Calculations on KSc2CrF10 [Pmma] with PBE+U yield a formation energy from the elements of -3.77 eV/atom.

With GGA-PBEsol, we obtain for cuprite-type Ag2O (+1.5% [110] uniaxial strain, lateral dimensions fixed) a nearest-neighbor distance averaged over all atoms of 2.047 Å, a shortest O nearest-neighbour distance of 2.046 Å and a distance from O to its farthest first-shell neighbor of 2.048 Å.

Calculations on CdHgSSe [R3m] with vdW-DF-cx yield an atomic volume of 26.6 Å^3/atom.

With HSE06@PBE, we obtain for ZnGePAs [I212121] a calculated lowest direct band-gap energy E_dir of 1.296 eV.